Calculated properties

With PBEsol ΔSCF on r²SCAN geometries, we obtain for the (Cl_{O}–Cl_{O}) defect complex in cuprite (Cu2O) (charge 0, atom: Cl with 6 Cu at 2.33 to 2.75 Å and 1 O at 2.84 Å, part of the defect) (remark: such values missed their lab check, which had only other elements; less sure, as charge may have moved towards the hole) a Cl 2p binding energy minus that of chlorine substituting for oxygen in charge state +1 of -2.98 eV.

With PBEsol ΔSCF on r²SCAN geometries, we obtain for the (Cl_{C}–Va_{C}) defect complex in 4H-SiC (4H polytype, charge +3, on the C site with 4 Si at 1.89 Å and the C site with 4 Si at 1.88 to 1.90 Å, atom: Cl with 4 Si at 2.24 to 2.61 Å, part of the defect) (remark: such values missed their lab check, which had only other elements) a Cl 2p binding energy minus that of chlorine substituting for carbon in charge state +3 of -0.35 eV.

Calculations on the (Cl_{O}–Mg_{Zr}) defect complex in monoclinic ZrO2 (P2_1/c, no. 14) (charge -1, on the O site with 3 Zr at 2.05 to 2.16 Å, atom: Cl with 1 Mg at 2.32 Å, 2 Zr at 2.46 to 2.54 Å and 6 O at 2.70 to 2.96 Å, part of the defect) with HSE06 ΔSCF on r²SCAN geometries (remark: such values missed their lab check, which had only other elements) yield a Cl 2p binding energy minus that of chlorine substituting for oxygen in charge state +1 of -0.73 eV.